Computed values

When SnPd2Ca2 (Fdd2) is calculated with r2SCAN, the average Bader charge of Ca is 1.39 e, the average Bader charge of Pd is -1.13 e and the average Bader charge of Sn is -0.52 e.
We ran r2SCAN on PtRhCoNb (Pmmm) and found that its average Bader charge of Nb is 1.49 e, its average Bader charge of Co is 0.11 e, its average Bader charge of Rh is -0.56 e and its average Bader charge of Pt is -1.04 e.
When C15H13ClN2O (P21) is calculated with r2SCAN+rVV10, the average Bader charge of C is 0.16 e, the average Bader charge of H is 0.13 e, the average Bader charge of O is -1.26 e, the average Bader charge of N is -1.31 e and the average Bader charge of Cl is -0.26 e.
When La3YNi2 (C2/m) is calculated with r2SCAN, the average Bader charge of La is 0.61 e, the average Bader charge of Y is 1.05 e and the average Bader charge of Ni is -1.43 e.
When InCu2Mg8 (C2/m) is calculated with r2SCAN, the average Bader charge of Mg is 1.28 e, the average Bader charge of Cu is -3.74 e and the average Bader charge of In is -2.76 e.
When Au2PtCa8 (C2/m) is calculated with r2SCAN, the average Bader charge of Ca is 1.16 e, the average Bader charge of Pt is -3.29 e and the average Bader charge of Au is -2.99 e.
When TcTl2F7 (C2/c) is calculated with r2SCAN, the average Bader charge of Tl is 0.92 e, the average Bader charge of Tc is 2.67 e and the average Bader charge of F is -0.65 e.
We ran r2SCAN+rVV10 on CsLiCeBr6 (P-31c) and found that its average Bader charge of Cs is 0.88 e, its average Bader charge of Li is 0.91 e, its average Bader charge of Ce is 2.06 e and its average Bader charge of Br is -0.64 e.
We ran r2SCAN on La3SiO2N3 (Fmm2) and found that its average Bader charge of La is 1.98 e, its average Bader charge of Si is 3.14 e, its average Bader charge of O is -1.49 e and its average Bader charge of N is -2.04 e.
When InCu5Ca (R-3m) is calculated with r2SCAN, the average Bader charge of Ca is 1.38 e, the average Bader charge of Cu is -0.29 e and the average Bader charge of In is 0.06 e.
When IrRh2Mg6 (P-3m1) is calculated with r2SCAN, the average Bader charge of Mg is 1.50 e, the average Bader charge of Rh is -3.24 e and the average Bader charge of Ir is -2.52 e.
We ran r2SCAN on RhAgTlF6 (P312) and found that its average Bader charge of Tl is 0.97 e, its average Bader charge of Ag is 0.89 e, its average Bader charge of Rh is 1.94 e and its average Bader charge of F is -0.63 e.
We ran r2SCAN on NpPbLiO5 (C2/c) and found that its average Bader charge of Li is 0.91 e, its average Bader charge of Pb is 1.49 e, its average Bader charge of Np is 2.93 e and its average Bader charge of O is -1.06 e.
We ran r2SCAN on InPbIO6 (P312) and found that its average Bader charge of Pb is 1.57 e, its average Bader charge of In is 2.00 e, its average Bader charge of I is 3.59 e and its average Bader charge of O is -1.19 e.
We ran r2SCAN on MnMgSe2 (R-3m) and found that its average Bader charge of Mg is 1.68 e, its average Bader charge of Mn is 1.22 e and its average Bader charge of Se is -1.45 e.
We ran r2SCAN on Co3CaAs2 (C2/m) and found that its average Bader charge of Ca is 1.40 e, its average Bader charge of Co is 0.11 e and its average Bader charge of As is -0.86 e.
We ran r2SCAN on Zn6Rh5 (Immm) and found that its average Bader charge of Rh is -0.52 e and its average Bader charge of Zn is 0.43 e.
We ran r2SCAN on Cu2Sn3 (R-3c) and found that its average Bader charge of Cu is -0.36 e and its average Bader charge of Sn is 0.24 e.
We ran r2SCAN+rVV10 on In2Fr2As2O (C2/m) and found that its average Bader charge of Fr is 0.76 e, its average Bader charge of In is 0.98 e, its average Bader charge of As is -1.08 e and its average Bader charge of O is -1.34 e.
When MoGd2Ra3O9 (P-3m1) is calculated with r2SCAN, the average Bader charge of Ra is 1.62 e, the average Bader charge of Gd is 2.09 e, the average Bader charge of Mo is 2.87 e and the average Bader charge of O is -1.32 e.
We ran r2SCAN+U on Li2MgMnBr6 (R3) and found that its average Bader charge of Li is 0.91 e, its average Bader charge of Mg is 1.72 e, its average Bader charge of Mn is 1.38 e and its average Bader charge of Br is -0.82 e.
We ran r2SCAN on Zn5Au4Ag2 (C2/m) and found that its average Bader charge of Ag is 0.01 e, its average Bader charge of Au is -0.64 e and its average Bader charge of Zn is 0.51 e.
When SrCoSe2O8 (R-3) is calculated with r2SCAN+U, the average Bader charge of Sr is 1.72 e, the average Bader charge of Co is 1.51 e, the average Bader charge of Se is 2.93 e and the average Bader charge of O is -1.14 e.
When Ba6SbP2Cl3 (C2/m) is calculated with r2SCAN+rVV10, the average Bader charge of Ba is 1.37 e, the average Bader charge of Sb is -1.80 e, the average Bader charge of P is -1.90 e and the average Bader charge of Cl is -0.88 e.
We ran r2SCAN on Al12Mg16Ge (R3m) and found that its average Bader charge of Mg is 1.38 e, its average Bader charge of Al is -1.73 e and its average Bader charge of Ge is -1.29 e.
We ran r2SCAN on Ir3Co3Cr2 (P-6m2) and found that its average Bader charge of Cr is 0.95 e, its average Bader charge of Co is 0.12 e and its average Bader charge of Ir is -0.76 e.
When MoW2Ta8 (C2/m) is calculated with r2SCAN, the average Bader charge of Ta is 0.30 e, the average Bader charge of W is -0.89 e and the average Bader charge of Mo is -0.62 e.
When AlPbTlF6 (Imma) is calculated with r2SCAN, the average Bader charge of Tl is 0.91 e, the average Bader charge of Pb is 1.63 e, the average Bader charge of Al is 2.64 e and the average Bader charge of F is -0.86 e.
We ran r2SCAN on GaRhZr (P-62m) and found that its average Bader charge of Zr is 1.63 e, its average Bader charge of Rh is -1.49 e and its average Bader charge of Ga is -0.14 e.
We ran r2SCAN on Au2BaAs2 (C2/m) and found that its average Bader charge of Ba is 1.37 e, its average Bader charge of Au is -0.40 e and its average Bader charge of As is -0.29 e.
When ZnPt2Co (Pmmm) is calculated with r2SCAN, the average Bader charge of Co is 0.63 e, the average Bader charge of Pt is -0.64 e and the average Bader charge of Zn is 0.64 e.
We ran r2SCAN on Hf2NbB6 (P6/mmm) and found that its average Bader charge of Hf is 1.69 e, its average Bader charge of Nb is 1.38 e and its average Bader charge of B is -0.79 e.